First-principles data

[PBEsol+DMFT] triclinic CuBiMo2O8 [P1, No. 1], neutral Bi-on-Mo antisite (5-fold site), 36 atoms per supercell: largest local d moment surviving at long times in the paramagnet = 0.868 μB, maximum instantaneous local moment of a d shell = 0.960 μB
[DFT-HSE06] ZnN6 [C2], Au substituting for Zn, 25% Au: cell length a = 10.62 Å, unit-cell parameter b = 6.210 Å, lattice constant c = 7.808 Å, average of the 4 shortest interatomic distances from the doping site = 2.190 Å, atomic volume change ΔΩ/Ω_0 = 2.646 %